Simulation summary

Crystal & Case & Method & Remark & log10 of the probability of reaction per impinging gas molecule at 300 °C, provided the layer does not block it \\
\hline
elementary step MoO$_{2}$F$_{2}$* → MoOF$_{2}$* + O* on CO-covered Mo(110) with 10.7 preadsorbed CO per nm² & 1.12 nm² of surface per periodic cell & harmonic transition-state theory on RPBE//rev-vdW-DF2 & the layer rearranges into a higher form than its reference, and a lower one may exist; any barrier to entering the layer is left out; may be too fast, as any rise to the separated fragments isn't counted & -19.8 \\
reaction Ru(EtCp)2* → Ru(EtCp)* + (EtCp)* on Ru(0001) precovered with 3.8 CO per nm² & 1.59 nm² of surface per periodic cell & harmonic transition-state theory on optB88-vdW//rev-vdW-DF2 & the same calculation in rev-vdW-DF2 missed its lab check on clean surfaces' barriers; any barrier to entering the layer is left out; the saddle is mainly another motion than the bond's breaking; may be too fast, as any rise to the separated fragments isn't counted & -0.4 \\